Relaxed structures from a DFT study of La on Hf's site next to a vacancy of O in HfO2 (P21/c)

They can include metastable forms and reference structures, such as a clean host or a free molecule. Learned potentials proposed many of the starting structures, and made any amorphous part.

A periodic cell (Hf47LaO95, charge +1), relaxed in HSE06:
143
Lattice="-4.2463 10.3485 -5.2284 4.2463 10.3485 5.2284 11.134 -5.1742 -5.2284" pbc="T T T"
Hf 7.702 7.653 -9.141
O 6.58 6.479 -7.814
O 6.732 9.106 -7.765
O 6.632 3.893 -7.736
O 3.467 6.854 -7.056
O 8.498 1.746 -7.021
Hf 5.059 2.758 -6.769
Hf -0.021 7.966 -6.758
Hf 5.141 7.997 -6.747
Hf 7.317 0.214 -6.316
Hf 2.224 5.388 -6.322
Hf 2.211 10.564 -6.313
Hf 7.311 10.624 -6.309
Hf 7.216 5.213 -6.229
O 9.089 4.437 -6.142
O 9.026 -0.868 -6.037
O 3.945 4.295 -6.012
O -1.201 9.48 -6.026
O 3.942 9.469 -6.044
O 8.984 9.611 -5.974
O 10.871 -3.831 -5.356
O 10.888 1.319 -5.363
O 0.652 6.503 -5.351
O 5.751 1.339 -5.329
O 5.754 6.477 -5.305
O 0.637 11.676 -5.346
O 5.732 11.715 -5.348
O 10.896 11.692 -5.339
O 11.065 6.366 -5.215
O 6.247 3.842 -5.103
O 1.122 9.017 -5.121
O 6.243 9.023 -5.133
O 8.256 6.334 -4.774
O 2.966 11.229 -4.45
O 8.069 0.88 -4.422
O 2.944 6.043 -4.423
O 8.048 11.281 -4.407
O -2.192 11.232 -4.322
Hf 9.778 -0.172 -4.165
Hf 9.841 4.99 -4.158
Hf 9.8 15.275 -4.153
Hf 4.624 4.965 -4.11
Hf -0.443 10.116 -4.143
Hf 4.665 10.143 -4.144
Hf 9.775 10.168 -4.129
Hf 6.883 2.355 -3.674
Hf 12.036 2.372 -3.711
Hf 12.055 7.537 -3.696
Hf 1.772 7.562 -3.703
Hf 6.91 7.567 -3.717
Hf 1.774 12.726 -3.695
Hf 6.858 12.738 -3.704
Hf 12.041 12.704 -3.709
O 8.563 3.551 -3.452
O -1.748 13.807 -3.537
O 8.677 -1.737 -3.416
O 3.488 3.439 -3.413
O -1.623 8.611 -3.431
O 3.497 8.643 -3.417
O 8.596 8.683 -3.388
O 3.5 13.818 -3.411
O 8.584 13.831 -3.405
O 10.43 1.287 -2.752
O 0.305 11.49 -2.758
O 5.325 1.243 -2.715
O 0.198 6.437 -2.734
O 5.341 6.43 -2.726
O 10.446 6.438 -2.72
O 5.317 11.595 -2.727
O 10.445 11.609 -2.72
O 5.357 16.785 -2.724
O 0.693 14.285 -2.559
O 5.82 -1.269 -2.493
O 0.688 3.929 -2.531
O 5.796 3.914 -2.509
O 10.923 3.942 -2.511
O 0.697 9.041 -2.489
O 5.823 9.077 -2.511
O 10.92 9.086 -2.47
O 5.807 14.275 -2.497
O 7.702 6.792 -1.928
O 2.497 1.722 -1.773
O 7.652 1.714 -1.836
O 12.744 1.754 -1.818
O 2.537 6.885 -1.837
O 12.779 6.871 -1.825
O 7.619 12.049 -1.813
O 2.543 12.051 -1.821
O 2.518 17.202 -1.821
Hf -0.914 2.824 -1.58
Hf 4.228 2.795 -1.516
Hf 9.353 2.831 -1.547
Hf -0.889 7.969 -1.543
Hf 4.259 7.956 -1.533
Hf 9.369 7.973 -1.532
Hf 4.239 13.149 -1.522
La -1.058 12.99 -1.441
Hf 1.337 0.201 -1.075
Hf 1.349 5.413 -1.122
Hf 6.459 5.377 -1.093
Hf 11.589 5.392 -1.078
Hf 1.414 10.529 -1.087
Hf 6.456 10.543 -1.077
Hf 1.308 15.699 -1.091
O 3.058 4.317 -0.829
O 8.166 4.285 -0.787
O 13.309 4.289 -0.761
O 3.084 9.434 -0.783
O 8.165 9.438 -0.778
O 3.042 14.634 -0.796
O 4.893 6.488 -0.111
O 10.046 6.512 -0.103
O 4.909 11.671 -0.112
O 0.19 3.879 0.016
O 5.364 3.835 0.093
O 10.491 3.865 0.105
O 0.199 8.981 0.112
O 5.391 8.997 0.114
O 10.497 9.025 0.131
O 5.376 14.187 0.101
O 0.244 19.374 0.125
O 0.247 14.221 0.191
O 2.073 6.061 0.779
O 7.231 6.084 0.76
O 12.382 6.073 0.804
O 7.205 11.212 0.812
O 2.19 11.258 0.792
O 2.082 16.397 0.798
Hf 3.789 4.943 1.082
Hf 8.918 4.965 1.088
Hf 3.827 10.128 1.101
Hf 8.913 10.116 1.099
Hf 3.805 15.317 1.064
Hf 6.02 7.529 1.536
Hf 11.166 7.553 1.532
Hf 6.016 12.715 1.528
O 7.733 8.631 1.836
O 2.607 8.654 1.826
O 2.616 13.827 1.811
O 4.426 6.437 2.5
O 4.463 11.601 2.514
O 4.937 9.091 2.746
Hf 3.356 7.965 3.695

A periodic cell (Hf47LaO95, net moment 1 μB), relaxed in HSE06:
143
Lattice="-4.2463 10.3485 -5.2284 4.2463 10.3485 5.2284 11.134 -5.1742 -5.2284" pbc="T T T"
Hf 7.701 7.58 -9.048
O 6.283 6.417 -7.933
O 6.666 3.895 -7.744
O 6.694 9.095 -7.74
O 8.506 1.733 -7.029
O 3.416 6.881 -7.044
Hf 5.089 2.784 -6.763
Hf -0.028 7.962 -6.757
Hf 5.115 7.996 -6.755
Hf 7.325 0.216 -6.312
Hf 7.258 5.326 -6.327
Hf 2.217 5.392 -6.315
Hf 2.207 10.57 -6.315
Hf 7.308 10.613 -6.299
O 9.092 4.413 -6.122
O 9.033 -0.873 -6.031
O 3.945 4.307 -6.024
O -1.2 9.474 -6.033
O 3.929 9.476 -6.036
O 8.998 9.633 -5.976
O 10.875 -3.843 -5.361
O 10.885 1.316 -5.354
O 0.632 11.676 -5.35
O 5.756 1.347 -5.332
O 0.648 6.502 -5.343
O 5.773 6.502 -5.337
O 5.73 11.714 -5.339
O 10.894 11.694 -5.336
O 11.062 6.362 -5.204
O 6.271 3.871 -5.127
O 1.12 9.013 -5.116
O 6.233 9.031 -5.12
O 8.225 6.258 -4.669
O 8.075 0.884 -4.427
O 2.956 6.045 -4.425
O -2.199 11.202 -4.357
O 2.961 11.232 -4.448
O 8.043 11.273 -4.392
Hf 9.785 -0.192 -4.155
Hf 9.829 4.979 -4.156
Hf 4.654 4.961 -4.134
Hf -0.443 10.109 -4.143
Hf 4.662 10.144 -4.14
Hf 9.782 10.169 -4.127
Hf 9.788 15.29 -4.149
Hf 6.89 2.372 -3.696
Hf 12.033 2.368 -3.705
Hf 12.054 7.539 -3.689
Hf 1.773 7.552 -3.697
Hf 6.912 7.565 -3.719
Hf 1.768 12.726 -3.692
Hf 6.867 12.741 -3.692
Hf 12.037 12.71 -3.711
O -1.738 13.806 -3.557
O 8.632 -1.717 -3.415
O 3.499 3.444 -3.427
O 8.58 3.521 -3.442
O -1.619 8.606 -3.431
O 3.493 8.642 -3.413
O 8.604 8.672 -3.398
O 3.503 13.809 -3.411
O 8.593 13.827 -3.401
O 0.311 11.481 -2.761
O 5.326 1.251 -2.725
O 10.432 1.276 -2.743
O 0.201 6.425 -2.727
O 5.341 6.431 -2.741
O 10.443 6.439 -2.71
O 5.322 11.599 -2.721
O 10.448 11.614 -2.718
O 5.334 16.78 -2.723
O 0.706 14.287 -2.565
O 5.801 -1.262 -2.491
O 0.692 3.92 -2.512
O 5.804 3.919 -2.518
O 10.92 3.935 -2.507
O 0.697 9.035 -2.484
O 5.817 9.084 -2.504
O 10.919 9.089 -2.462
O 5.804 14.277 -2.491
O 7.678 6.826 -1.892
O 2.508 1.721 -1.785
O 7.643 1.717 -1.835
O 12.736 1.758 -1.808
O 2.532 6.883 -1.828
O 12.777 6.878 -1.815
O 2.543 12.049 -1.816
O 7.627 12.066 -1.797
O 2.51 17.202 -1.818
Hf -0.901 2.816 -1.552
Hf 4.232 2.799 -1.525
Hf 9.351 2.823 -1.542
Hf -0.892 7.971 -1.533
Hf 4.256 7.957 -1.532
Hf 9.365 7.976 -1.527
La -1.087 12.972 -1.452
Hf 4.235 13.15 -1.518
Hf 1.335 0.205 -1.077
Hf 1.344 5.399 -1.103
Hf 6.456 5.381 -1.094
Hf 11.58 5.393 -1.081
Hf 1.406 10.528 -1.081
Hf 6.46 10.553 -1.079
Hf 1.298 15.693 -1.089
O 3.068 4.325 -0.841
O 8.167 4.292 -0.793
O 13.297 4.298 -0.787
O 3.085 9.439 -0.784
O 8.171 9.456 -0.785
O 3.041 14.634 -0.794
O 4.893 6.491 -0.116
O 10.02 6.515 -0.103
O 4.91 11.675 -0.11
O 5.367 3.83 0.086
O 0.2 3.858 0.064
O 10.486 3.862 0.111
O 0.214 8.975 0.115
O 5.391 8.999 0.115
O 10.49 9.027 0.134
O 5.371 14.19 0.112
O 0.235 19.371 0.116
O 0.26 14.233 0.211
O 2.073 6.059 0.787
O 7.216 6.067 0.772
O 12.341 6.062 0.802
O 7.201 11.21 0.816
O 2.192 11.26 0.796
O 2.083 16.399 0.797
Hf 3.782 4.927 1.086
Hf 8.913 4.962 1.089
Hf 3.827 10.127 1.101
Hf 8.911 10.121 1.101
Hf 3.795 15.314 1.076
Hf 6.011 7.524 1.537
Hf 11.147 7.551 1.532
Hf 6.02 12.719 1.531
O 2.609 8.647 1.819
O 7.73 8.624 1.827
O 2.623 13.822 1.824
O 4.418 6.434 2.502
O 4.466 11.6 2.512
O 4.934 9.088 2.741
Hf 3.348 7.971 3.698

A periodic cell (Hf47LaO95, charge -1), relaxed in HSE06:
143
Lattice="-4.2463 10.3485 -5.2284 4.2463 10.3485 5.2284 11.134 -5.1742 -5.2284" pbc="T T T"
Hf 7.725 7.521 -8.984
O 6.158 6.415 -7.985
O 6.686 3.92 -7.747
O 6.661 9.128 -7.742
O 8.515 1.725 -7.034
O 3.398 6.896 -7.038
Hf -0.029 7.96 -6.757
Hf 5.125 7.993 -6.764
Hf 5.118 2.808 -6.748
Hf 7.336 5.445 -6.412
Hf 7.332 0.216 -6.31
Hf 2.218 5.399 -6.312
Hf 2.212 10.569 -6.314
Hf 7.31 10.608 -6.3
O 9.1 4.393 -6.104
O 9.031 -0.884 -6.025
O 3.932 4.311 -6.034
O -1.197 9.465 -6.038
O 3.929 9.475 -6.03
O 9.017 9.66 -5.979
O 10.875 -3.861 -5.366
O 5.792 6.503 -5.357
O 0.636 11.675 -5.353
O 5.755 1.319 -5.342
O 10.886 1.32 -5.349
O 0.644 6.504 -5.339
O 5.733 11.71 -5.337
O 10.896 11.699 -5.333
O 11.069 6.357 -5.192
O 6.226 3.824 -5.109
O 1.121 9.011 -5.111
O 6.234 9.036 -5.115
O 8.215 6.218 -4.622
O 8.079 0.886 -4.431
O 2.964 6.048 -4.43
O -2.182 11.199 -4.407
O 2.963 11.231 -4.443
O 8.041 11.268 -4.381
Hf 4.68 4.95 -4.153
Hf 9.823 4.969 -4.154
Hf 9.782 15.291 -4.156
Hf 9.796 -0.203 -4.15
Hf -0.44 10.109 -4.143
Hf 4.666 10.143 -4.14
Hf 9.788 10.173 -4.123
Hf 6.886 2.373 -3.71
Hf 12.033 2.368 -3.704
Hf 1.777 7.543 -3.693
Hf 12.059 7.54 -3.682
Hf 6.917 7.558 -3.732
Hf 1.768 12.726 -3.69
Hf 6.878 12.742 -3.683
Hf 12.037 12.72 -3.709
O -1.729 13.807 -3.553
O 8.609 -1.706 -3.415
O 3.501 3.45 -3.428
O 8.584 3.506 -3.434
O -1.616 8.611 -3.428
O 3.493 8.642 -3.411
O 8.613 8.663 -3.41
O 3.507 13.805 -3.412
O 8.6 13.825 -3.396
O 5.345 6.431 -2.752
O 0.32 11.479 -2.762
O 5.327 1.252 -2.731
O 10.434 1.287 -2.742
O 0.206 6.416 -2.723
O 10.445 6.441 -2.705
O 5.327 11.601 -2.719
O 10.456 11.624 -2.719
O 5.327 16.778 -2.724
O 0.725 14.295 -2.569
O 5.793 -1.259 -2.489
O 0.697 3.913 -2.504
O 5.807 3.921 -2.508
O 10.918 3.935 -2.506
O 0.7 9.032 -2.479
O 5.819 9.087 -2.506
O 10.917 9.092 -2.455
O 5.803 14.279 -2.488
O 7.67 6.838 -1.883
O 2.52 1.715 -1.802
O 7.64 1.717 -1.826
O 12.735 1.763 -1.805
O 2.534 6.878 -1.823
O 12.779 6.878 -1.81
O 2.548 12.049 -1.814
O 7.636 12.076 -1.786
O 2.509 17.2 -1.82
Hf -0.889 2.813 -1.53
Hf 4.237 2.802 -1.529
Hf 9.349 2.815 -1.542
Hf -0.89 7.974 -1.526
Hf 4.259 7.956 -1.535
Hf 9.364 7.974 -1.528
Hf 4.237 13.152 -1.517
La -1.096 12.965 -1.446
Hf 1.337 0.21 -1.085
Hf 1.34 5.388 -1.09
Hf 6.457 5.382 -1.096
Hf 11.574 5.394 -1.084
Hf 1.405 10.529 -1.077
Hf 6.469 10.56 -1.085
Hf 1.295 15.692 -1.085
O 3.071 4.322 -0.838
O 8.169 4.294 -0.795
O 13.288 4.295 -0.799
O 3.089 9.441 -0.787
O 8.171 9.456 -0.79
O 3.041 14.634 -0.79
O 4.896 6.492 -0.12
O 10.006 6.511 -0.106
O 4.915 11.677 -0.113
O 5.369 3.828 0.087
O 0.201 3.859 0.08
O 10.486 3.858 0.113
O 0.231 8.974 0.117
O 5.394 8.999 0.113
O 10.486 9.017 0.134
O 5.368 14.193 0.116
O 0.236 19.368 0.106
O 0.276 14.246 0.233
O 2.077 6.06 0.791
O 7.213 6.059 0.777
O 12.317 6.052 0.797
O 7.203 11.207 0.815
O 2.202 11.265 0.796
O 2.089 16.408 0.797
Hf 3.78 4.917 1.092
Hf 8.915 4.96 1.089
Hf 3.832 10.126 1.098
Hf 8.914 10.12 1.098
Hf 3.793 15.312 1.083
Hf 6.01 7.521 1.535
Hf 11.145 7.549 1.534
Hf 6.026 12.721 1.529
O 2.612 8.649 1.815
O 7.73 8.619 1.82
O 2.628 13.823 1.836
O 4.415 6.434 2.503
O 4.472 11.6 2.508
O 4.936 9.085 2.734
Hf 3.348 7.973 3.697

A periodic cell (Hf47LaO95, charge +1), relaxed in DD-r2SCAN (22% exact exchange):
143
Lattice="-4.2408 10.328 -5.2028 4.2408 10.328 5.2028 11.0645 -5.164 -5.2028" pbc="T T T"
Hf 7.635 7.639 -9.1
O 6.508 6.465 -7.776
O 6.584 3.887 -7.703
O 6.696 9.085 -7.727
O 8.419 1.77 -6.963
O 3.414 6.865 -6.999
Hf 5.016 2.751 -6.732
Hf -0.042 7.947 -6.722
Hf 5.1 7.977 -6.713
Hf 7.261 0.212 -6.284
Hf 2.193 5.376 -6.29
Hf 2.181 10.542 -6.278
Hf 7.256 10.602 -6.278
Hf 7.164 5.2 -6.205
O 9.043 4.455 -6.136
O 8.979 -0.842 -6.026
O 3.925 4.311 -6.001
O -1.198 9.484 -6.013
O 3.923 9.473 -6.033
O 8.955 9.638 -5.976
O 10.794 -3.821 -5.325
O 5.7 1.339 -5.295
O 10.813 1.323 -5.33
O 0.627 6.494 -5.318
O 5.708 6.465 -5.274
O 0.611 11.656 -5.31
O 5.682 11.696 -5.315
O 10.821 11.675 -5.303
O 10.995 6.359 -5.186
O 6.208 3.832 -5.081
O 1.107 8.999 -5.099
O 6.208 9.003 -5.113
O 8.201 6.321 -4.751
O 8.003 0.858 -4.379
O 2.9 6.008 -4.378
O 2.925 11.188 -4.407
O 7.976 11.23 -4.361
O -2.21 11.188 -4.28
Hf 9.721 -0.168 -4.144
Hf 4.59 4.957 -4.086
Hf 9.784 4.984 -4.137
Hf -0.452 10.102 -4.119
Hf 4.632 10.128 -4.123
Hf 9.719 10.155 -4.107
Hf 9.744 15.252 -4.128
Hf 6.835 2.353 -3.655
Hf 11.965 2.373 -3.691
Hf 11.984 7.528 -3.678
Hf 1.752 7.552 -3.684
Hf 6.862 7.556 -3.697
Hf 1.748 12.706 -3.669
Hf 6.813 12.716 -3.684
Hf 11.969 12.684 -3.69
O 8.52 3.531 -3.453
O -1.732 13.754 -3.549
O 8.647 -1.756 -3.418
O 3.479 3.407 -3.415
O -1.609 8.572 -3.434
O 3.488 8.604 -3.42
O 8.561 8.647 -3.394
O 3.485 13.774 -3.408
O 8.548 13.781 -3.406
O 5.283 1.239 -2.693
O 10.364 1.28 -2.731
O 0.183 6.425 -2.714
O 5.301 6.415 -2.706
O 10.381 6.424 -2.703
O 0.288 11.468 -2.735
O 5.277 11.571 -2.706
O 10.379 11.585 -2.698
O 5.317 16.751 -2.704
O 5.791 -1.263 -2.483
O 0.685 3.927 -2.523
O 5.766 3.909 -2.498
O 10.866 3.937 -2.504
O 0.693 9.028 -2.481
O 5.795 9.063 -2.502
O 10.867 9.072 -2.461
O 0.68 14.255 -2.545
O 5.778 14.251 -2.489
O 7.649 6.795 -1.905
O 7.596 1.731 -1.809
O 12.654 1.785 -1.785
O 2.502 6.899 -1.804
O 12.694 6.883 -1.794
O 2.512 12.048 -1.79
O 7.56 12.05 -1.78
O 2.484 17.188 -1.788
O 2.462 1.746 -1.74
Hf -0.913 2.816 -1.572
Hf 4.203 2.788 -1.504
Hf 9.304 2.824 -1.536
Hf 4.235 7.939 -1.522
Hf -0.888 7.952 -1.535
Hf 9.321 7.956 -1.523
Hf 4.215 13.122 -1.512
La -1.102 12.944 -1.423
Hf 1.326 0.198 -1.069
Hf 1.339 5.401 -1.116
Hf 6.42 5.364 -1.084
Hf 11.528 5.379 -1.072
Hf 1.401 10.508 -1.082
Hf 6.419 10.52 -1.071
Hf 1.289 15.659 -1.083
O 3.059 4.337 -0.847
O 8.137 4.296 -0.796
O 13.258 4.307 -0.776
O 3.086 9.442 -0.799
O 8.137 9.44 -0.791
O 3.038 14.627 -0.808
O 4.861 6.479 -0.102
O 9.989 6.503 -0.097
O 4.879 11.651 -0.105
O 0.195 3.872 0.011
O 5.344 3.827 0.092
O 10.447 3.856 0.101
O 0.205 8.966 0.108
O 5.373 8.976 0.111
O 10.454 9.006 0.127
O 5.357 14.158 0.097
O 0.249 19.336 0.122
O 0.247 14.189 0.186
O 2.047 6.025 0.799
O 12.307 6.04 0.823
O 7.184 6.054 0.776
O 2.167 11.213 0.812
O 7.156 11.168 0.831
O 2.055 16.341 0.819
Hf 3.774 4.935 1.082
Hf 8.879 4.959 1.086
Hf 3.815 10.112 1.096
Hf 8.873 10.1 1.097
Hf 3.79 15.293 1.061
Hf 5.991 7.516 1.533
Hf 11.114 7.543 1.527
Hf 5.99 12.695 1.522
O 2.616 8.614 1.797
O 7.714 8.593 1.812
O 2.626 13.777 1.784
O 4.404 6.421 2.496
O 4.443 11.577 2.507
O 4.926 9.076 2.729
Hf 3.35 7.949 3.681

A periodic cell (Hf47LaO95, net moment 1 μB), relaxed in DD-r2SCAN (22% exact exchange):
143
Lattice="-4.2408 10.328 -5.2028 4.2408 10.328 5.2028 11.0645 -5.164 -5.2028" pbc="T T T"
Hf 7.635 7.565 -9.007
O 6.217 6.403 -7.893
O 6.618 3.89 -7.713
O 6.653 9.077 -7.707
O 8.43 1.756 -6.974
O 3.364 6.89 -6.99
Hf 5.047 2.776 -6.729
Hf -0.046 7.943 -6.724
Hf 5.073 7.976 -6.722
Hf 7.271 0.214 -6.282
Hf 7.206 5.314 -6.304
Hf 2.187 5.378 -6.285
Hf 2.178 10.547 -6.284
Hf 7.255 10.59 -6.271
O 9.049 4.432 -6.119
O 8.988 -0.847 -6.022
O 3.925 4.321 -6.015
O -1.195 9.477 -6.022
O 3.91 9.48 -6.026
O 8.966 9.655 -5.978
O 10.801 -3.834 -5.331
O 5.707 1.347 -5.3
O 10.812 1.319 -5.323
O 0.625 6.492 -5.312
O 5.726 6.491 -5.307
O 0.608 11.655 -5.318
O 5.682 11.693 -5.309
O 10.821 11.677 -5.303
O 10.995 6.353 -5.174
O 6.234 3.861 -5.107
O 1.108 8.994 -5.096
O 6.199 9.01 -5.102
O 8.167 6.237 -4.641
O 8.01 0.861 -4.386
O 2.915 6.011 -4.384
O 2.922 11.19 -4.407
O -2.214 11.157 -4.318
O 7.972 11.222 -4.349
Hf 9.729 -0.188 -4.135
Hf 4.622 4.953 -4.114
Hf 9.773 4.972 -4.136
Hf -0.449 10.093 -4.122
Hf 4.631 10.128 -4.12
Hf 9.727 10.154 -4.106
Hf 9.73 15.263 -4.13
Hf 6.844 2.37 -3.679
Hf 11.963 2.368 -3.687
Hf 1.754 7.541 -3.68
Hf 11.986 7.529 -3.671
Hf 6.865 7.553 -3.701
Hf 1.745 12.705 -3.67
Hf 6.822 12.717 -3.676
Hf 11.968 12.69 -3.694
O -1.722 13.751 -3.566
O 8.599 -1.735 -3.418
O 3.49 3.414 -3.43
O 8.542 3.497 -3.444
O -1.604 8.568 -3.435
O 3.484 8.603 -3.418
O 8.571 8.633 -3.407
O 3.489 13.764 -3.411
O 8.558 13.775 -3.406
O 5.287 1.247 -2.706
O 10.368 1.27 -2.725
O 0.187 6.412 -2.708
O 5.302 6.415 -2.722
O 10.38 6.423 -2.694
O 0.297 11.457 -2.741
O 5.283 11.574 -2.703
O 10.385 11.589 -2.7
O 5.296 16.745 -2.705
O 0.698 14.258 -2.553
O 5.774 -1.257 -2.484
O 0.69 3.916 -2.506
O 5.775 3.914 -2.509
O 10.866 3.93 -2.502
O 0.695 9.02 -2.478
O 5.791 9.069 -2.498
O 10.867 9.074 -2.455
O 5.776 14.251 -2.485
O 7.624 6.831 -1.868
O 2.477 1.741 -1.757
O 7.588 1.734 -1.81
O 12.649 1.786 -1.778
O 2.5 6.893 -1.799
O 12.694 6.889 -1.786
O 2.513 12.046 -1.788
O 7.571 12.066 -1.768
O 2.479 17.188 -1.789
Hf -0.898 2.808 -1.546
Hf 4.209 2.791 -1.516
Hf 9.303 2.814 -1.534
Hf 4.234 7.939 -1.523
Hf -0.889 7.954 -1.526
Hf 9.319 7.958 -1.521
Hf 4.213 13.122 -1.511
La -1.115 12.931 -1.436
Hf 1.326 0.201 -1.074
Hf 1.335 5.386 -1.098
Hf 6.42 5.367 -1.087
Hf 11.52 5.38 -1.077
Hf 1.395 10.506 -1.076
Hf 6.425 10.53 -1.076
Hf 1.284 15.655 -1.083
O 3.069 4.341 -0.857
O 8.14 4.303 -0.806
O 13.247 4.314 -0.804
O 3.088 9.445 -0.802
O 8.145 9.458 -0.801
O 3.039 14.627 -0.807
O 4.863 6.481 -0.109
O 9.965 6.505 -0.099
O 4.881 11.655 -0.105
O 0.206 3.85 0.057
O 5.348 3.821 0.083
O 10.443 3.852 0.104
O 0.222 8.959 0.108
O 5.376 8.978 0.109
O 10.447 9.008 0.127
O 5.354 14.161 0.105
O 0.242 19.331 0.11
O 0.265 14.202 0.206
O 2.05 6.023 0.804
O 7.171 6.035 0.786
O 12.268 6.028 0.817
O 2.172 11.215 0.815
O 7.154 11.166 0.831
O 2.061 16.345 0.815
Hf 3.769 4.92 1.084
Hf 8.876 4.955 1.084
Hf 3.818 10.109 1.095
Hf 8.873 10.104 1.096
Hf 3.783 15.288 1.071
Hf 5.986 7.512 1.531
Hf 11.096 7.541 1.524
Hf 5.995 12.698 1.522
O 2.62 8.607 1.789
O 7.714 8.587 1.799
O 2.634 13.773 1.795
O 4.398 6.417 2.496
O 4.449 11.576 2.504
O 4.926 9.072 2.723
Hf 3.344 7.952 3.681

A periodic cell (Hf47LaO95, charge -1), relaxed in DD-r2SCAN (22% exact exchange):
143
Lattice="-4.2408 10.328 -5.2028 4.2408 10.328 5.2028 11.0645 -5.164 -5.2028" pbc="T T T"
Hf 7.656 7.508 -8.942
O 6.092 6.4 -7.942
O 6.635 3.914 -7.717
O 6.615 9.112 -7.71
O 8.438 1.748 -6.98
O 3.346 6.906 -6.986
Hf 5.074 2.8 -6.717
Hf -0.047 7.942 -6.725
Hf 5.082 7.974 -6.732
Hf 7.274 5.43 -6.383
Hf 7.276 0.215 -6.281
Hf 2.188 5.386 -6.283
Hf 2.181 10.547 -6.284
Hf 7.255 10.585 -6.272
O 9.057 4.412 -6.098
O 8.985 -0.857 -6.017
O 3.912 4.326 -6.025
O -1.193 9.469 -6.029
O 3.908 9.479 -6.021
O 8.981 9.68 -5.979
O 10.799 -3.85 -5.336
O 5.705 1.322 -5.311
O 10.812 1.323 -5.318
O 0.621 6.494 -5.309
O 5.739 6.494 -5.325
O 0.611 11.656 -5.322
O 5.684 11.691 -5.307
O 10.823 11.682 -5.301
O 11 6.348 -5.161
O 6.192 3.82 -5.092
O 1.108 8.993 -5.093
O 6.197 9.017 -5.098
O 8.151 6.192 -4.589
O 8.012 0.865 -4.391
O 2.922 6.014 -4.39
O -2.199 11.155 -4.37
O 2.922 11.19 -4.404
O 7.969 11.217 -4.338
Hf 9.738 -0.198 -4.131
Hf 4.646 4.945 -4.133
Hf 9.765 4.962 -4.135
Hf -0.448 10.093 -4.124
Hf 4.633 10.127 -4.121
Hf 9.73 10.159 -4.104
Hf 9.722 15.265 -4.138
Hf 6.84 2.372 -3.693
Hf 11.962 2.369 -3.686
Hf 1.757 7.533 -3.676
Hf 6.869 7.548 -3.714
Hf 11.99 7.531 -3.664
Hf 1.745 12.705 -3.67
Hf 6.831 12.72 -3.667
Hf 11.966 12.701 -3.692
O -1.715 13.755 -3.56
O 8.573 -1.723 -3.419
O 3.491 3.422 -3.431
O 8.545 3.481 -3.437
O -1.603 8.575 -3.431
O 3.483 8.604 -3.415
O 8.579 8.624 -3.42
O 3.492 13.76 -3.412
O 8.564 13.773 -3.402
O 5.287 1.249 -2.713
O 10.369 1.282 -2.724
O 0.191 6.405 -2.705
O 5.305 6.416 -2.733
O 10.38 6.426 -2.689
O 0.305 11.454 -2.743
O 5.287 11.577 -2.702
O 10.391 11.599 -2.701
O 5.287 16.744 -2.706
O 0.717 14.268 -2.557
O 5.765 -1.253 -2.483
O 0.694 3.91 -2.498
O 5.778 3.916 -2.501
O 10.864 3.931 -2.501
O 0.697 9.018 -2.474
O 5.79 9.073 -2.5
O 5.774 14.254 -2.483
O 10.863 9.077 -2.45
O 7.613 6.846 -1.857
O 2.488 1.735 -1.775
O 7.584 1.735 -1.801
O 12.648 1.79 -1.775
O 2.502 6.888 -1.796
O 12.696 6.889 -1.781
O 2.516 12.047 -1.786
O 7.578 12.076 -1.759
O 2.477 17.186 -1.793
Hf -0.886 2.806 -1.524
Hf 4.213 2.795 -1.52
Hf 9.301 2.808 -1.534
Hf 4.235 7.938 -1.527
Hf -0.889 7.958 -1.52
Hf 9.316 7.957 -1.522
Hf 4.213 13.124 -1.51
La -1.117 12.929 -1.43
Hf 1.326 0.207 -1.081
Hf 1.329 5.375 -1.085
Hf 6.419 5.369 -1.09
Hf 11.512 5.382 -1.081
Hf 1.393 10.506 -1.073
Hf 6.432 10.537 -1.082
Hf 1.282 15.656 -1.08
O 3.069 4.338 -0.854
O 8.141 4.307 -0.809
O 13.236 4.311 -0.818
O 3.09 9.447 -0.804
O 8.145 9.461 -0.808
O 3.038 14.627 -0.804
O 4.864 6.482 -0.113
O 9.949 6.503 -0.102
O 4.885 11.658 -0.108
O 5.349 3.82 0.083
O 10.441 3.849 0.106
O 0.206 3.851 0.073
O 0.238 8.958 0.11
O 5.377 8.979 0.105
O 10.442 9 0.127
O 5.35 14.164 0.109
O 0.241 19.329 0.099
O 0.282 14.218 0.227
O 2.053 6.026 0.808
O 7.166 6.028 0.79
O 12.242 6.018 0.811
O 2.182 11.222 0.814
O 7.154 11.164 0.829
O 2.068 16.357 0.813
Hf 3.765 4.91 1.089
Hf 8.876 4.954 1.083
Hf 3.822 10.11 1.092
Hf 8.875 10.105 1.092
Hf 3.78 15.287 1.077
Hf 5.984 7.51 1.528
Hf 11.093 7.54 1.525
Hf 6.001 12.701 1.52
O 2.622 8.609 1.785
O 7.713 8.582 1.792
O 2.638 13.776 1.807
O 4.394 6.419 2.497
O 4.452 11.577 2.5
O 4.927 9.07 2.715
Hf 3.344 7.955 3.679
